hybrid DFT (HSE06) run on InAl₂P₂Sb in Cm, no. 8, point defect N(P) (next to 3 Al and 1 In), 1 in every 12 substituted (remark: doubtful: it includes the strain energy of another functional's geometry) finished: energy of substitution = 0.79 eV
DFT (r2SCAN) run on high-pressure UO₃, point defect P(O) (site 1 of 3), 1 in every 24 substituted (remark: doubtful: it includes the strain energy of another functional's geometry) finished: energy of substitution = 5.06 eV
hybrid DFT (HSE06) run on Pt11In5 in P2/m, neutral Pt vacancy (site 6 of 7), 32-atom cell, Pt-rich (remark: doubtful: it includes the strain energy of another functional's geometry) finished: formation energy E_f = 1.30 eV
DFT (PBEsol) run on (112̄0) ordered YTe₀.₅S₀.₅ surface in P6₃/mmc, no. 194, d_slab = 6.0 Å finished: specific surface energy = 1.02 J m-2
HLE16 run on Zn₅SSe₃Te in P1, no. 1, neutral point defect Vac(Se) (site 3 of 3), 30 atoms per supercell finished: theoretical maximum bandgap in the neighbourhood of the Fermi energy = 2.267 eV, theoretical HOMO-LUMO energy gap ΔE_HL = 2.267 eV
rVV10 run on α-GeSe, point defect Fe(Ge), 1 in every 16 substituted finished: theoretical maximum bandgap in the neighbourhood of the Fermi energy = 0.399 eV [lab value: undoped GeSe (orthorhombic, Pnma): band gap 1.16 eV]
DFT (r2SCAN) run on Sn₅Ge₇ in P4̄m2, no. 115 finished: N(E) within ~0.4 eV of E_F = 0.075 states/eV per atom
hybrid DFT (HSE06) run on CaPt₂ZnSi in P4/nmm, no. 129, neutral point defect Vac(Si), vs. pure elements, 30 atoms/cell (remark: doubtful: it includes the strain energy of another functional's geometry) finished: formation energy E_f = 1.88 eV
DFT (r2SCAN) run on Ba₂SrReO₆ in R3̄, no. 148 finished: unit-cell edge length a = 6.119 Å, lattice parameter c = 14.52 Å
hybrid DFT (HSE06) run on KGaSe₂ in C2/c, no. 15 finished: unit-cell edge length a = 8.595 Å, b-axis lattice constant = 10.82 Å, lattice parameter c = 6.316 Å
DFT (PBEsol) run on ordered Mg₀.₆Zn₀.₄ in Immm, no. 71 finished: elastic-constant Debye temperature T_D = 343.7 K
LDA (VWN) run on WPt₃ in I4/mmm, no. 139 finished: N(E) within ~0.4 eV of E_F = 0.678 states/eV per atom
PET-OMat-S (machine-learned potential) run on Pt₈Al₂Si in P1̄, no. 2, point defect Ag(Pt) (10-fold site), 1 in every 24 substituted finished: energy of substitution = 0.39 eV
DFT (PBEsol) run on Nb₄IrPd₃Si₄ in Pm, no. 6 finished: N(E) within ~0.4 eV of E_F = 0.529 states/eV per atom
rev-vdW-DF2 run on TaRu₃Si₂ in P4/mmm, no. 123 finished: volume per atom = 13.6 Å³ per atom
DFT (PBEsol) run on Ba₂HgP₂ in Cmc2₁, no. 36 finished: volume per atom = 29.3 Å³ per atom